Simulation summary

formula & space group & case & functional & remark & nominal tensile strain at the stress maximum [%] \\
\hline
Sb$_{2}$Te$_{3}$ & R-3m, No. 166 & tetradymite structure, tensile loading in the [10-10] direction, all other stress components relaxed to zero & r2SCAN+rVV10 & not checked against measurements; in r2SCAN+rVV10 an instability sets in before the peak & 23.5 \\